Q: What does rev-vdW-DF2 give for the band of the bend of OH bonded to two Zr (the lower in wavenumber of 2 such; one mode per cell) at the reacting site before the step O-H* + O-HfCl3* → (O)2HfCl2* + HCl (earlier: HfCl4 binds at O-H and loses Cl as HCl) on hydroxylated monoclinic ZrO2(-111), with 4.5 bridging OH per nm² (1.3 nm² cell) (remark: not checked against measurements)?
A: The integrated IR absorption intensity per cell, polarised along the surface normal is 45 km/mol.